Calculated properties

Calculations on Ni2CuSn (I4/mmm) (-1% biaxial strain in the (001) plane) with r2SCAN meta-GGA yield a lowest zone-centre optic mode frequency (negative when imaginary) of 144.9 cm-1.
Calculations on CaZrSi2O7 (C2) with r2SCAN meta-GGA yield a lowest zone-centre optic mode frequency (negative when imaginary) of 83.03 cm-1, an average electronic part of the relative permittivity of 3.171 and an orientationally averaged refractive index in the long-wavelength limit of 1.781. As measured, it has a refractive index of 1.736 (gittinsite, at 589 nm).
Calculations on Sn2Si2CGe3 (Amm2) (pressurized to 4 GPa) with HSE06 hybrid DFT yield a lowest zone-centre optic mode frequency (negative when imaginary) of 43.19 cm-1.
Calculations on LaCoCd5 (P4/mmm) (at the lattice parameters of LaCoIn5) with HSE06 hybrid DFT (remark: doubtful: the cells may be in different spin or electronic states, so their differences needn't come from the stated change) yield a lowest zone-centre optic mode frequency (negative when imaginary) of -126.9 cm-1.
With r2SCAN meta-GGA, we obtain for TiCoGe (P63/mmc) (remark: doubtful: a missing or small moment may come from starting with too little spin, or none) a lowest zone-centre optic mode frequency (negative when imaginary) of 54.22 cm-1.
Calculations on SnGeSeTe (R3m) (pressurized to 1.5 GPa) with GGA-PBEsol yield a lowest zone-centre optic mode frequency (negative when imaginary) of 66.82 cm-1.
Calculations on InAl3Sb2As2 (Cm) ((010) in-plane biaxial strain of -1.6%) with PET-MAD-S 1.6+D3(BJ) (machine-learned potential) yield a lowest zone-centre optic mode frequency (negative when imaginary) of 36.28 cm-1.
With MACE-MPA-0 (machine-learned potential), we obtain for La6N4SeS (C2/m) a lowest zone-centre optic mode frequency (negative when imaginary) of 67.07 cm-1.
With PET-OMat-S+D3(BJ) (machine-learned potential), we obtain for HfSSe (P3m1) a lowest zone-centre optic mode frequency (negative when imaginary) of 22.80 cm-1.
Calculations on Ir2CuAl (P4mm) with PET-MAD-S 1.6 (machine-learned potential) yield a lowest zone-centre optic mode frequency (negative when imaginary) of 99.33 cm-1.
Calculations on ordered Mg0.2Zn0.8O (I-4m2) with PET-MAD-S 1.6 (machine-learned potential) yield a lowest zone-centre optic mode frequency (negative when imaginary) of 90.66 cm-1, a κ_l,avg (300 K) of 35.42 W/mK, a lattice thermal conductivity perpendicular to the c axis at room temperature of 40.28 W/mK and an average κ_L at room temperature (isotopically pure) of 38.57 W/mK.
Calculations on TaVSi2 (P2/m) with PET-OMAD-S (machine-learned potential) yield a lowest zone-centre optic mode frequency (negative when imaginary) of -106.9 cm-1.
Calculations on Zr2AlSi2 (Immm) with GGA-PBEsol yield a lowest zone-centre optic mode frequency (negative when imaginary) of 131.3 cm-1, an e-ph coupling constant of 0.346 and an electron mean free path λ (300 K) of 7.761 nm.
Calculations on Lu2C3N6 (R32) with r2SCAN meta-GGA yield a lowest zone-centre optic mode frequency (negative when imaginary) of 63.34 cm-1, an average electronic part of the relative permittivity of 3.649, an orientationally averaged refractive index in the long-wavelength limit of 1.910 and a birefringence Δn (n_e − n_o) of 0.588.
With GGA-PBEsol, we obtain for ordered ZnS0.25Te0.75 (Cm) a lowest zone-centre optic mode frequency (negative when imaginary) of 43.11 cm-1.
Calculations on ordered Sn0.375Si0.125Ge0.5 (Cm) (uniaxial strain ∥ [001]: +3%, transverse dimensions constant) with r2SCAN meta-GGA yield a lowest zone-centre optic mode frequency (negative when imaginary) of 43.67 cm-1.
With AM05, we obtain for MgNi2Al (P4/mmm) (+2.25% strain applied along the [110] axis) a lowest zone-centre optic mode frequency (negative when imaginary) of 167.3 cm-1.
Calculations on indium(III) phosphate (Cmmm) (+5.4% [010]/[100] shear strain) with HSE06 hybrid DFT (remark: doubtful: two programs disagree under PBEsol) yield a lowest zone-centre optic mode frequency (negative when imaginary) of 41.67 cm-1.
Calculations on CdHgZn2Te4 (P-42m) with PET-OMAD-S (machine-learned potential) yield a lowest zone-centre optic mode frequency (negative when imaginary) of 25.91 cm-1.
Calculations on Lu2ScSn3O6 (C2/m) with GGA-PBEsol yield a lowest zone-centre optic mode frequency (negative when imaginary) of 49.25 cm-1.
With r2SCAN meta-GGA, we obtain for sodium peroxide (P63/mmc) (pressurized to 1.5 GPa) a lowest zone-centre optic mode frequency (negative when imaginary) of 114.8 cm-1, an average electronic part of the relative permittivity of 2.476, an orientationally averaged refractive index in the long-wavelength limit of 1.574 and a birefringence Δn (n_e − n_o) of 0.199.
Calculations on Zr2CuPdAl2 (C2/m) with EAM (force field) yield a lowest zone-centre optic mode frequency (negative when imaginary) of 41.50 cm-1.
With HSE12s, we obtain for BaLa2Zn2 (Cmmm) a lowest zone-centre optic mode frequency (negative when imaginary) of 25.25 cm-1.
Calculations on chalcopyrite copper aluminum sulfide ((110) in-plane biaxial strain of -3%) with HISS yield a lowest zone-centre optic mode frequency (negative when imaginary) of 78.36 cm-1.